DFT results

Calculations on interstitial H near the interface of SiO2 on Si(110) (0.2 Å into the Si from interface 1, bonded to 1 Si at charge +1, bonded to 1 Si at charge -1) with HSE06 (remark: one site in one model; a metastable level; its depth differs with its charge; this method missed its lab check) yield an energy of the 0/-1 charge transition level above the valence-band maximum of silicon of 0.61 eV, an E_CBM(Si) − ε(0/-1) of 0.51 eV, a (0/-1) charge transition level above the a-SiO2 VBM of 4.15 eV and a separation between the amorphous SiO2 conduction-band edge and the 0/-1 trap level, EC − Et of 3.33 eV.